First-principles data

We ran r2SCAN+D4 on the (11-20) facet of BiLa2Te [R-3m] (6.9 Å film) and found that its work function φ is 3.10 eV.

When the (110) surface of MgPtAs [F-43m] (8.6 Å film) is calculated with r2SCAN+SOC, the work function φ is 4.20 eV.

When the (001) surface of BaNiSi [Cmce] (15.0 Å film) is calculated with HSE06 hybrid DFT (remark: doubtful: this k-mesh is coarse for a metal), the work function φ is 3.67 eV.

We ran DFT (PBEsol) on the (001) facet of Br6K2Os [C2/m] (5.9 Å film) and found that its work function φ is 5.12 eV.

We ran rev-vdW-DF2 on the (110) facet of Hf2MgZr [P4mm] (10.9 Å film) and found that its work function φ is 3.96 eV.

We ran r2SCAN meta-GGA on the (010) surface of RhPtGe2 [Pmn21] (16.6 Å film) and found that its work function φ is 4.80 eV.

We ran r2SCAN+SOC on the (100) facet of CaLa2Pd2 [P4/mbm] (11.9 Å film) and found that its work function φ is 2.74 eV.

When the (11-20) facet of AsCNbZr [P-3m1] (5.0 Å film) is calculated with DFT (PBEsol), the work function φ is 3.96 eV.

When the (110) facet of half-Heusler MgPdSb (15.5 Å film) is calculated with r2SCAN meta-GGA, the work function φ is 4.44 eV.

We ran HSE06 hybrid DFT on the (001) facet of CHf5N4 [I4/mmm] (11.3 Å film) and found that its work function φ is 1.78 eV.

We ran vdW-DF2 on the (010) facet of O3Rh2 [Pbcn] (10.3 Å film) and found that its work function φ is 5.73 eV.

When the (10-10) facet of Au3Co2Hf3 [P-62m] (18.0 Å film) is calculated with N12, the work function φ is 3.65 eV.

We ran SCAN+rVV10 on a (110)-oriented film of IrMnTaTi (about 9 Å thick) (remark: doubtful) and found that its work function φ is 4.65 eV.

When the (110) facet of MoSbTi2 [P4/mmm] (7.2 Å film) is calculated with r2SCAN meta-GGA, the work function φ is 4.37 eV.

We ran DFT-LDA on the (010) facet of Cu2NiO3 [Pmmn] (4.7 Å film) (remark: not the ground state) and found that its work function φ is 4.99 eV.

We ran HSE12s on the (010) facet of Nb3Pd [Cmmm] (4.4 Å film) and found that its work function φ is 4.28 eV.